Ti3Co2 (P4/mmm) / r²SCAN (remark: metallic, and in good metals electrons carry most of the heat) / K/G: 1.86 / longitudinal wave velocity: 6.36 km/s / shear wave velocity: 3.56 km/s / mean sound velocity vm: 3.96 km/s / Debye temp.: 489 K / amorphous limit of the lattice thermal conductivity: 1.3 W/(m K)
ZrAg4 (I4/m) / r²SCAN / ΔEf: -0.02 eV per atom
Ba7Sc(BO3)6 (R-3) / r²SCAN / ⟨V_Bader⟩(Ba): 24.2 Å^3 / ⟨V_Bader⟩(Sc): 8.4 Å^3 / ⟨V_Bader⟩(B): 1.7 Å^3 / ⟨V_Bader⟩(O): 16.3 Å^3
CuMn3O8 (R-3m) / r2SCAN+U+rVV10 / CIELAB lightness L*: 55 / a* (CIELAB colour): 5 / CIE 1976 b* coordinate: -10 / C* (CIELAB color): 11
Ga3Bi2 (R-3c) / r2SCAN+rVV10 / real part of the dielectric function at 633 nm: -5.6 / dielectric loss factor ε″ at 633 nm wavelength: 35
Er2Co3Si5 (C2/c) / r²SCAN / Fermi-level density of states: 0.37 per eV per atom
KLiCeBr6 (P-31c) / r2SCAN+rVV10 shifted to the HSE06 gap / ordinary refractive index at 589 nm: 2.02 / nc(589 nm): 1.97
Sc2Ni6B (R-3m) / r²SCAN / CIELAB lightness L*: 80 / a* (CIELAB colour): 1 / CIE 1976 b* coordinate: 6 / C* (CIELAB color): 6
Cs2Pd2UTe4 (C2/m) / r2SCAN+rVV10 / occupied U 5f band centre relative to EF: -0.84 eV / Te 5s PDOS per atom integrated over occupied states: 1.7 / occupied Te 5s band centre relative to EF: -11.23 eV / Te 5p PDOS per atom integrated over occupied states: 4.5 / occupied Te 5p band centre relative to EF: -2.75 eV
Ca2GaSbO6 (P21/c) / r2SCAN shifted to the HSE06 gap / n(0): 1.92 / optical dielectric constant: 3.68 / n(589 nm): 1.95 / optical birefringence (λ → ∞): 0.011 / 589 nm birefringence: 0.012 / Abbe number (νd): 39
KBeGaAs2 (C2/m) / r²SCAN / distance between the nearest beryllium and arsenic atoms: 2.34 Å / distance between the nearest gallium and arsenic atoms: 2.43 Å / distance between the nearest potassium and arsenic atoms: 3.36 Å
C5H4N2O5Pb (P21/c) / r2SCAN+rVV10 / stiffness coefficient c44: 7.6 GPa / stiffness coefficient c55: 10.3 GPa / stiffness coefficient c66: 27.7 GPa / stiffness coefficient c15: 13.0 GPa / stiffness coefficient c25: 9.2 GPa / stiffness coefficient c35: 1.2 GPa
MnPd6Au2 (C2/m) / r²SCAN / stiffness coefficient c46: -1.0 GPa
Ir3Ga (I4/mmm) / r²SCAN / real part of the dielectric function at 633 nm: 7.8 / dielectric loss factor ε″ at 633 nm wavelength: 40
C24H24MnN2O8 (P-1) / r2SCAN+rVV10 shifted to the HSE06 gap / theoretical absorption onset relative to the band gap: 0.09 eV / energy at which direct absorption first reaches 10 per micrometre: 4.29 eV / direct absorption coefficient at 589 nm: 0.00 per μm / η_max of an ideal 0.5 μm thick solar cell (direct transitions only): 3.9 %
AlOCl (Pca21) / r2SCAN+rVV10 / ΔEf: -2.66 eV per atom; vs measured: AlOCl (orthorhombic): formation enthalpy -793.3 kJ/mol (298 K)